Calculated properties

Crystal & Case & Theory & Remark & Lowest resonant phonon-scattering frequency (sharp or broad, from the scattering phase shifts) [THz] \\
\hline
alpha-Ge & C_i defect, q = +1, spin S = 1/2 & PBEsol (partly with r2SCAN force constants) + T-matrix & not checked against measurements; leaves out scattering by the defect's spin or reorientation; rough, as its electronic state depends on the k-points; the host's gap nearly or wholly closes in this functional; the force constants are rough; sensitive to a small gap between the defect's levels & 1.5 \\